Calculated properties

unsupported 6-cation-layer (001) slab cleaved from ferroelectric o-Hf0.5Zr0.5O2 (Pca21), polar axis c, Hf and Zr in alternate planes, 1×2 cell, with 2 × (OH⁻ added on the positive face and H⁺ added on the negative face), doped with 1 Ta for Hf and 1 N for O per 53 Å² cell, dopants in the middle layers by r²SCAN+rVV10 (remark: not checked against measurements) -> solution energy (taking up monoclinic TaON and giving off monoclinic HfO2) 0.505 eV per Ta
reaction Sc(MeCp)3* + H* → Sc(MeCp)2* + MeCpH* on Al/Sc-terminated Al3Sc(111) precovered with 6.9 H per nm², 2.03 nm² cell, MeCpH: 1-methylcyclopentadiene by r²SCAN+rVV10//rev-vdW-DF2 (remark: the same calculation in rev-vdW-DF2 missed its lab check on clean surfaces' barriers; the surface itself rearranges; the layer rearranges into a higher form than its reference, and a lower one may exist; the search may have missed a lower arrangement of the layer; the path may rise further; the barrier may be too low, as DFT didn't follow the whole path; only an estimate, as no saddle converged) -> activation barrier from the separately adsorbed reactants 1.56 eV
a-InGaO (In:Ga = 1:2), O atom (bonded to 2 In and 2 Ga; 3.22 Å from the defect) at an O vacancy (charge 0; the missing O was bonded to 3 Ga; nearest metals Ga at 1.5 Å, In at 2.2 Å, Ga at 2.8 Å, Ga at 2.9 Å and Ga at 3.4 Å) by LAK on r²SCAN geometries (remark: such values missed their lab check; a learned potential made the glass) -> quadrupole coupling C_Q of ¹⁷O 1.48 MHz
Q³ α-cristobalite SiO2(101) surface (4.9 SiOH nm⁻²), band of the bend of OH bonded to Si (mixed with the Si-O stretch of OH bonded to Si; motion of the slab's own bonds; the lower in wavenumber of 2 such; 2 modes per cell) at the reacting site before the step O-HfCl3* + glycol → O-HfCl2(OCH2CH2OH)* + HCl (earlier: HfCl4 binds at O-H and loses Cl as HCl), cell area 1.6 nm² by PBEsol (remark: not checked against measurements; less sure, as it couples to atoms that were held; rough, from few k-points) -> infrared intensity (per cell, summed over both in-plane directions) 380 km/mol
SiH3SiH2 adsorbed on CsCl-type RuSi(110), Ru/Si termination, Si precoverage 14.4 nm⁻², surface cell area 0.97 nm² by r²SCAN+rVV10//rev-vdW-DF2 (remark: the same calculation in rev-vdW-DF2 missed its lab check on clean surfaces; the surface itself rearranges; a bond is so stretched that an adsorbate may be little more than its pieces; an adsorbed state may be short-lived; the clean surface was searched harder than the layer) -> change in adsorption energy from the clean surface (positive if weaker) 2.14 eV
gaseous YCl3(PMe3)⁺, doublet, cation of: trichloro(trimethylphosphine)yttrium by ωB97X-D3(BJ) -> zero-point energy 3.212 eV
the gas-phase dissociative ionization e⁻ + BMe3(SMe2) → BMe3⁺ + Me2S + 2 e⁻ by CCSD(T)//ωB97X-D3(BJ) (remark: not checked against measurements) -> thermochemical threshold energy at 0 K 10.28 eV
wurtzite AlN (space group P63mc), Si on Al's site next to Zn on Al's site, charge +1, spin 1/2, about C1 symmetry, nucleus: N with 3 Al at 1.85 to 1.89 Å and 1 Zn at 1.95 Å, 3.28 Å from the atom with the most spin by PBEsol on HSE06 geometries -> isotropic ¹⁴N hyperfine coupling a 1.99 MHz, axial ¹⁴N hyperfine coupling b (A∥ = a + 2b) 3.93 MHz, quadrupole coupling eQVzz/h of ¹⁴N 1.14 MHz, net spin on the atom (in its Voronoi cell) 0.078 electrons
pristine W(110), O atom (in C8H10O2Ru; bonded to C, and to W of the surface) of the adsorbed product of the step Ru(dmbd)(CO)3 → Ru(dmbd)(CO)2* + CO* (dmbd = 2,3-dimethylbutadiene), adsorbed at an areal density of 0.88/nm² by r²SCAN+rVV10 (remark: the product may have lower forms) -> bond length O-C 1.33 Å, bond length O-W (to the surface) 2.05 Å, height above the adsorbate-free surface's top heavy atom 2.1 Å
a-GaZnO (Ga:Zn = 1:1), Zn atom (bonded to 4 O; 3.91 Å from the defect) at an O vacancy holding one H (charge +1; as H on metal; the missing O was bonded to 2 Ga and 1 Zn; nearest metals Ga at 1.8 Å, Zn at 2.0 Å, Ga at 2.8 Å, Ga at 3.5 Å and Ga at 3.6 Å) by r2SCAN (remark: not checked against measurements; a learned potential made the glass; without the cell's charged background, about 0.2 eV higher per unit of positive charge; with the core hole its sign may differ) -> initial-state Zn 1s binding-energy shift (relative to its element's mean in the defect-free film) -0.32 eV, initial-state Zn 1s binding-energy shift (relative to the same atom without the defect) -0.09 eV
the aqueous reaction H2O + Zr(OH)3(OSiF3) → SiF3(OH) + Zr(OH)4, undissociated molecules at 1 mol/L in pure water, no explicit solvent by ωB97M-V/C-PCM//B3LYP-D4 (remark: checked against only a few measurements) -> Gibbs energy of reaction at 25 °C 22.2 kJ/mol
a-InGaZnO (In:Ga:Zn = 1:4:1), O atom (bonded to 2 Ga and 1 Zn; 2.28 Å from the defect) at an O vacancy with one H 3.1 Å away (charge -1; as H on metal; the missing O was bonded to 3 Ga; the metals nearest to the vacant site are Ga at 1.6 Å, Ga at 2.3 Å, Ga at 2.6 Å, Ga at 3.0 Å and Zn at 3.2 Å) by LAK on r²SCAN geometries (remark: such values missed their lab check; a learned potential made the glass; it may ionize in a larger cell; metals trap two of the electrons, and in HSE06 such forms are almost never as stable as charge +1; includes a lasting rearrangement of the glass) -> quadrupole coupling C_Q of ¹⁷O 4.79 MHz